Sr4As2ClBr [P2/m, #10] | DFT (LDA) (remark: doubtful: it includes the strain energy of another functional's geometry) | formation energy -1.74 eV/atom